formula & space group & case & functional & remark & ΔE$_{f}$ [eV] \\
\hline
BaSrIn$_{2}$O$_{5}$ & Cc, no. 9 & neutral indium vacancy defect (VIn) (6-fold site), 36-atom cell, from the pure elements & DFT (PBE) & - & 7.16 \\
CsRbGeF$_{6}$ & F$\bar{4}$3m, no. 216 & neutral oxygen at an interstitial site (O$_{\mathrm{i}}$), 36-atom cell, from the pure elements & MACE-MPA-0 (machine-learned potential) & - & 1.97 \\
HfTiS2Se2 & P-3m1 & neutral Ti interstitial, 24-atom cell, from the pure elements & PBE+D3(BJ) & - & -2.39 \\
CrB-type YbSi & - & neutral ytterbium vacancy defect (VYb), 32-atom cell, Yb-rich & DFT (PBEsol) & - & 3.04 \\
C49 zirconium disilicide & - & neutral silicon vacancy defect (VSi) (next to 4 Si and 4 Zr), 30-atom cell, Si-rich & r2SCAN meta-GGA & - & 1.63 \\
ordered In$_{0.5}$Ga$_{0.5}$As & P3m1, no. 156 & neutral arsenic vacancy defect (VAs) (site 3 of 6), 48-atom cell, from the pure elements & MACE-MPA-0 (machine-learned potential) & - & 2.40 \\
NbMoC$_{2}$ & P$\bar{3}$m1, no. 164 & neutral niobium-on-molybdenum antisite (NbMo), 36-atom cell, from the pure elements & r2SCAN+rVV10 & doubtful: it includes the strain energy of another functional's geometry & -0.55 \\
MgInAlO4 & R3m & neutral O vacancy (next to 3 In and 1 Mg), 28-atom cell, from the pure elements & DFT (PBEsol) & - & 4.70 \\
HfTiBN & R3m, no. 160 & neutral boron vacancy defect (VB), 28-atom cell, from the pure elements & DFT (PBEsol) & - & 0.26 \\
orthorhombic PtSi & Pnma & neutral Si vacancy, 32-atom cell, Si-rich & DFT (PBEsol) & - & 0.99 \\
CuAu-ordered GaP$_{0.5}$As$_{0.5}$ & P$\bar{4}$m2, no. 115 & neutral arsenic-on-gallium antisite (AsGa), 32-atom cell, from the pure elements & DFT (PBEsol) & - & 2.24 \\
Cu$_{7}$Zn & P2/m, no. 10 & neutral copper vacancy defect (VCu) (site 4 of 5), 32-atom cell, Zn-rich & r2SCAN+rVV10 & doubtful: it includes the strain energy of another functional's geometry & 1.15 \\
CoPtNi & P3m1, no. 156 & neutral cobalt-on-nickel antisite (CoNi), 27-atom cell, from the pure elements & r2SCAN meta-GGA & doubtful: it includes the strain energy of another functional's geometry & -0.13 \\
MnFe3 & Pm-3m & neutral C interstitial, 32-atom cell, Fe-rich & PET-OMat-S (machine-learned potential) & - & 0.28 \\
IrCo$_{3}$Si$_{4}$ & R3, no. 146 & neutral silicon vacancy defect (VSi) (next to 5 Co, 2 Ir and 6 Si), 32-atom cell, from the pure elements & DFT (PBE) & - & 1.97 \\
ordered Ge$_{2.5}$Si$_{0.5}$N$_{4}$ & I$\bar{4}$, no. 82 & neutral hydrogen at an interstitial site (H$_{\mathrm{i}}$), 28-atom cell, from the pure elements & r2SCAN meta-GGA & doubtful: it includes the strain energy of another functional's geometry & 2.51 \\
YMo$_{4}$N$_{5}$ & P4/mmm, no. 123 & neutral molybdenum vacancy defect (VMo), 30-atom cell, from the pure elements & DFT (PBEsol) & - & 1.85 \\
Na$_{2}$SrCdSb$_{2}$ & Pmc2$_{1}$, no. 26 & neutral antimony vacancy defect (VSb) (next to 2 Cd, 6 Na and 1 Sr), 24-atom cell, from the pure elements & DFT (PBEsol) & - & 1.93 \\
SrAl$_{4}$ & I4/mmm, no. 139 & neutral strontium vacancy defect (VSr), 45-atom cell, Al-rich & r2SCAN meta-GGA & doubtful & 1.58 \\
ZrTiSi4 & Amm2 & neutral Ti vacancy, 30-atom cell, from the pure elements & r2SCAN meta-GGA & - & 3.03 \\
ordered MgSn$_{0.5}$Si$_{0.5}$N$_{2}$ & I$\bar{4}$, no. 82 & neutral magnesium-on-silicon antisite (MgSi), 40-atom cell, from the pure elements & PET-OMat-S (machine-learned potential) & - & 5.41 \\
ZrSi$_{5}$N$_{8}$ & I$\bar{4}$, no. 82 & neutral oxygen at an interstitial site (O$_{\mathrm{i}}$), 28-atom cell, from the pure elements & DFT-LDA & - & -0.72 \\
ordered Sn$_{0.5}$Si$_{0.5}$C & P3m1, no. 156 & neutral tin vacancy defect (VSn) (site 3 of 3), 36-atom cell, from the pure elements & r2SCAN meta-GGA & doubtful: it includes the strain energy of another functional's geometry & 5.12 \\
ordered Ge$_{0.5}$Si$_{2}$Sn$_{0.5}$C$_{2}$ & Cm, no. 8 & neutral germanium-on-carbon antisite (GeC) (site 3 of 4), 30-atom cell, from the pure elements & DFT (PBEsol) & - & 3.52 \\
ordered Ge$_{0.5}$Si$_{2.5}$N$_{4}$ & I$\bar{4}$, no. 82 & neutral nitrogen vacancy defect (VN) (next to 1 Ge and 2 Si), 28-atom cell, from the pure elements & PBE+D3 & doubtful: it includes the strain energy of another functional's geometry & 4.13 \\
ordered Hf$_{0.375}$Zr$_{0.125}$Ti$_{0.5}$Si & Pm, no. 6 & neutral silicon vacancy defect (VSi) (site 6 of 8), 32-atom cell, from the pure elements & r2SCAN meta-GGA & doubtful: it includes the strain energy of another functional's geometry & 2.56 \\
ZrTi$_{5}$N$_{6}$ & C2/m, no. 12 & neutral nitrogen vacancy defect (VN) (next to 6 Ti), 24-atom cell, from the pure elements & DFT (PBE) & - & 2.47 \\
chalcopyrite AgInSe2 & I-42d & neutral In interstitial, 32-atom cell, from the pure elements & r2SCAN meta-GGA & doubtful & 1.70 \\
K2GeAs2 & Ibam & neutral Ge vacancy, 30-atom cell, from the pure elements & PET-OMat-S (machine-learned potential) & - & 2.98 \\
Sn2Si3C4Ge & Cm & neutral C-on-Si antisite (next to 4 C), 30-atom cell, from the pure elements & PET-MAD-S 1.6 (machine-learned potential) & - & 5.15 \\
Ga$_{2}$S$_{2}$Te & I4$_{1}$md, no. 109 & neutral tellurium vacancy defect (VTe), 30-atom cell, from the pure elements & DFT (PBEsol) & - & 2.05 \\
ordered ZrGe$_{0.5}$Si$_{0.5}$O$_{4}$ & I$\bar{4}$, no. 82 & neutral silicon-on-zirconium antisite (SiZr) (site 2 of 2), 24-atom cell, from the pure elements & DFT (PBE) & - & 5.41 \\